DFT results

[DD-r2SCANH] CH7N7O4 in Pc, at 3 GPa: calculated electronic band gap = 5.19 eV
[HSE06] W3MoO12 in I4mm: calculated electronic band gap = 1.44 eV
[HSE06] Co4STe3 in P4mm: calculated electronic band gap = 0.00 eV
[HSE06+D3(BJ)] FeWCl7 in P1: calculated electronic band gap = 0.89 eV